Compound, Space group, System, Method, Remark, Result
"NH2/NH3-terminated AlN(0001), with NH2 on 3/4 and NH3 on 1/4 of the topmost Al atoms", -, "bis(2,4-dimethylpentadienyl)ruthenium adsorbed, 1.00 nm² slab cell, gas phase at 10 Pa", transition-state theory on optB88-vdW//r2SCAN+rVV10, not checked against measurements; the polar slab has an unscreened field, "log10 of the equilibrium fractional coverage by the intact molecule at 250 °C, ignoring reactions -5.9"
vapor-phase ligand metathesis of TaI5 with AlCl3 giving TaClI4 and AlCl2I, -, -, collision-limit rate theory on r2SCAN-D4//ωB97X-D3(BJ), "not checked against measurements; no saddle was found, and the real rate may be far lower", "upper limit to log₁₀ k at 100 °C (high-pressure limit, k in cm³ molecule⁻¹ s⁻¹) -9.7; upper limit to log₁₀ k at 200 °C (high-pressure limit, k in cm³ molecule⁻¹ s⁻¹) -9.6; upper limit to log₁₀ k at 300 °C (high-pressure limit, k in cm³ molecule⁻¹ s⁻¹) -9.6; upper limit to log₁₀ k at 400 °C (high-pressure limit, k in cm³ molecule⁻¹ s⁻¹) -9.6"
gaseous MoHCl4, -, name: tetrachlorohydridomolybdenum, ωB97X-D3(BJ), -, Hirshfeld charge of the molybdenum atom 0.61 e; Hirshfeld charge of the hydrogen atom -0.03 e; lowest Cl Hirshfeld atomic charge -0.17 e; Hirshfeld charge of the most positive chlorine atom -0.12 e; Hirshfeld spin population ρ_spin(Mo) 0.78; Hirshfeld spin population ρ_spin(H) -0.02
"hydroxylated α-Al2O3(0001), with 15.3 bridging OH per nm²", -, "C atom (in C6H6N; bonded to N and 2 C) of the adsorbed product of the step OH* + aniline → NHPh* + H2O, coverage 0.73 per nm²", r2SCAN+rVV10, the product may have lower forms, "C–N bond length 1.40 Å; d_C-C 1.41 Å; height along the surface normal, measured from the adsorbate-free slab's topmost heavy atom 1.6 Å"
polar orthorhombic (Pca21) HfO2 with Ca on 3.12% of the cation sites and compensating vacancies on 1.56% of the O sites, -, "(001) epitaxial film, +2% biaxial strain, alloy modeled by one Hf31CaO63 SQS", r2SCAN+rVV10, not checked against measurements, "⟨ε^S⟩, static relative permittivity 23.2; static relative permittivity ε_r along the film normal at constant strain 23.9; direction-averaged optical permittivity 4.66; static relative permittivity ε_r along the long axis a at constant strain 20.1; static relative permittivity ε_r along the b axis at constant strain 25.7; ε_c at fixed strain (static, polar axis) 23.9"
alpha-quartz SiO2, -, "Ge-for-Si substitution complexed with a K interstitial defect, charge +1, atom: O with 1 Si at 1.63 Å, 1 Ge at 1.75 Å and 1 K at 2.86 Å, 1.8 Å from the defect", DFT (r2SCAN), -, QTAIM atomic charge of O in the ground state -1.46 e; Bader charge difference Δq of O (defective minus pristine crystal) 0.17 e
CF3C(O)2CHC(O)CF2O/Cu(111) adsorption system, -, -, optB88-vdW//rev-vdW-DF2, the same calculation in rev-vdW-DF2 missed its lab check, "energy of formation from H2O(g), CH4(g), HF(g) and H2(g) 9.78 eV"
substitutional N at the O site in a-InGaZnO with In:Ga:Zn = 1:4:1, -, "O site originally coordinated by two Zn (1.96, 1.98 Å), Ga (2.02 Å) and In (2.17 Å), E_F at the CBM, referenced to ½N2 and ½O2", DFT (r2SCAN), "a learned potential made the glass; not checked against measurements, and a related check on crystals missed; one site in one model", defect formation energy E^f[X^q] for q = -1 3.81 eV
gas-phase silylation Pt(MeCp)(CH3)3 + Si2H6 → Pt(MeCp)(SiH3)(CH3)2 + SiH3CH3, -, -, transition-state theory with Eckart tunneling on ωB97M-V//ωB97X-D3(BJ), "not checked against measurements; part of the path wasn't followed, so the barrier may be higher; a far lower saddle may exist", log₁₀ of the rate coefficient in cm³ molecule⁻¹ s⁻¹ at 100 °C in the high-pressure limit -38.2; log₁₀ of the rate coefficient in cm³ molecule⁻¹ s⁻¹ at 200 °C in the high-pressure limit -33.6; log₁₀ of the rate coefficient in cm³ molecule⁻¹ s⁻¹ at 300 °C in the high-pressure limit -30.6; log₁₀ of the rate coefficient in cm³ molecule⁻¹ s⁻¹ at 400 °C in the high-pressure limit -28.4
CH2N/Mo(321) adsorption system, -, -, rev-vdW-DF2, this method missed its lab check, "reaction energy to form it from the gases CH4, NH3 and H2 -0.36 eV"
InZr2C MAX phase, #194, at the r2SCAN equilibrium geometry, DFT (r2SCAN), -, "specific Sharvin conductance, (0001) plane 0.134 ×10¹⁵ S/m²; specific Sharvin conductance, (10-10) plane 0.420 ×10¹⁵ S/m²; specific Sharvin conductance, (11-20) plane 0.398 ×10¹⁵ S/m²; specific Sharvin conductance, (10-11) plane 0.414 ×10¹⁵ S/m²"
polar orthorhombic (Pca21) ZrO2 with uncompensated vacancies on 3.12% of the O sites, -, "stress-free, Zr32O62 cell, single domain, axis 1 the long one and 3 along the polarization as counted from fluorite", DFT-LDA, not checked against measurements, elastic stiffness constant C44 86 GPa; elastic stiffness constant C55 94 GPa; elastic stiffness constant C66 131 GPa
gaseous In(NEtMe)3, -, name: tris(ethylmethylamido)indium, ωB97X-D3(BJ), -, Hirshfeld charge of the indium atom 0.64 e; least positive Hirshfeld charge on one ethylmethylamido ligand -0.23 e; most positive Hirshfeld charge on one ethylmethylamido ligand -0.20 e
clean Ru(0001), -, "C atom (bonded to H, N and 2 C; C-N 1.48 Å, C-C 1.52 to 1.53 Å) of intact adsorbed SiH3(NiPr2), adsorbed at a surface density of 0.99 × 10¹⁴ per cm²", RPBE ΔSCF on r2SCAN+rVV10 geometries, "its lab check passed, but had no case like this; at best metastable, as a reacted form is lower", "C 1s BE (vs. E_F, one-point calibration to experiment) 285.38 eV"
amorphous InGaZnO4 of low density (5.53 g/cm³), -, "O atom (bonded to 3 In and 1 Zn; 3.72 Å from the defect) at interstitial H (charge -1; as a hydroxyl; nearest metals Ga at 2.3 Å, Zn at 2.6 Å, In at 2.8 Å, In at 2.8 Å and Zn at 2.9 Å)", LAK on r2SCAN geometries, "such values missed their lab check; a learned potential made the glass; it may ionize in a larger cell; metals trap two of the electrons, and in HSE06 such forms are almost never as stable as charge +1; includes a lasting rearrangement of the glass", ¹⁷O NMR quadrupolar coupling parameter C_Q -2.14 MHz
gaseous Ge(SiH3)3, -, name: tris(silyl)germanium, B2GP-PLYP-D3(BJ)//ωB97X-D3(BJ), not checked against measurements, IP_vert 7.61 eV; adiabatic IP 7.03 eV; vertical electron affinity EA_v 1.57 eV; adiabatic EA 2.45 eV; anion vertical electron detachment energy (VEDE) 3.38 eV